{"compound": "initially bare amorphous HfO2 surface modified by 0.8 added HCl per nm²", "system": "recoil ejection of HfCl from the surface, whole HfCl group kicked along the outward surface normal, 5 Hf–O bonds to the surface, group's Hf atom 2.21 Å below the topmost atom, 1.19 nm² cell, 0 K", "method": "RPBE on r²SCAN geometries", "remark": "not checked against measurements; a learned potential made the glass", "neutral HfCl removal energy at frozen geometry [eV]": 17.30}